First-principles data

hybrid DFT (HSE06) predicts that Sr2AcPaP4 in P2/m, #10 has a theoretical E_g^dir of 0.91 eV, a theoretical electronic band gap E_g with SOC included of 0.71 eV and a theoretical lowest direct bandgap including spin-orbit interaction of 0.82 eV.